First-principles data

rutile MgF₂, neutral missing Mg atom (v_Mg), 24-atom cell
functional: DFT-r2SCAN
remark: doubtful: the cell, or its vacuum, may be too small for this result
largest on-site spin moment: 0.464 μ_B

Sn₂STe (R-3m), (11-20) surface, 8.5 Å film
functional: DFT-PBE
electron affinity: 3.74 eV